DFT results

When an interstitial F atom beneath the θ-CuAl2(001) surface with Al termination (1.4 × 10¹⁴ F atoms/cm², most stable position in the 2.15–5 Å depth range) is calculated with BEEF-vdW on rescaled rev-vdW-DF2 geometries (remark: the same calculation in rev-vdW-DF2 missed its lab check on pure metals; reference state: not fully relaxed), the energy relative to F on the surface is 1.49 eV.